Simulation summary

HfO₂ with a largely disordered LuTi metal gate; r2SCAN with HSE06 band edges (remark: a learned potential made the glass; doubtful); p-SBH: 4.509 eV
Al₂O₃ with a Sb₃Tc metal gate; r2SCAN with HSE06 band edges (remark: a learned potential made the glass; doubtful); p-SBH: 3.678 eV
crystalline Mo3YN4 on amorphous ZrO2 with 2 O/nm² between them; r2SCAN with HSE06 band edges (remark: a learned potential made the glass; doubtful); p-SBH: 3.66 eV
ZrO₂ with a Rh₃Ru metal gate; r2SCAN with HSE06 band edges (remark: a learned potential made the glass; doubtful); p-SBH: 3.265 eV